DFT results

| Compound | Space group | Case | Theory | Remark | Result |
|---|---|---|---|---|---|
| PtCu3 | Pm-3m | Ca substituting for Pt, 1 in 8 | DFT (PBEsol) | - | density of states N(E) averaged over approximately E_F ± 0.4 eV 0.380 states/eV per atom |
| Ag15InSn4 | P4/mmm | O(i)^{0} defect, 40-atom cell | DFT (r2SCAN) | - | density of states N(E) averaged over approximately E_F ± 0.4 eV 0.307 states/eV per atom |
| Mg3Ru2Ga3 | P-62m | Ni substituting for Ru, 1 in 6 | WC | doubtful: it includes the strain energy of another functional's geometry | energy of substitution 0.04 eV |
| Nb6MoRu | I4/mmm | (100)-oriented surface, 11.3 Å film | DFT (r2SCAN) | - | mean nearest-neighbour (NN) spacing 2.727 Å; extent of the slab's atomic coordinates along the surface normal 9.170 Å; minimum atomic pair distance r_min 2.601 Å |
| SrLa3Ti4O12 | Pmm2 | N(O) defect (site 2 of 6), 1 in 24 | DFT (r2SCAN) | - | lattice parameter a 5.543 Å; unit-cell parameter b 7.848 Å; lattice parameter c 5.586 Å; average of the 2 shortest interatomic distances from the doping site 1.944 Å; relative variation of the volume per atom -0.025 % |
| IrGa2 | P-62m | (10-10)-oriented surface, 12.3 Å film | SevenNet-l3i5 (machine-learned potential) | - | specific surface energy 0.86 J/m^2 |
| ScAg2GaS4 | I-4 | Pb(Ga) defect, 1 in 5 | r²SCAN+rVV10 | - | theoretical widest gap in the density of states around E_F 1.423 eV; theoretical energy gap between occupied and unoccupied states 0.203 eV |
| Mg14CuBi | P-6m2 | Al(Mg) defect (next to 12 Mg), 2.38% Al | DFT (r2SCAN) | - | density of states N(E) averaged over approximately E_F ± 0.4 eV 0.347 states/eV per atom |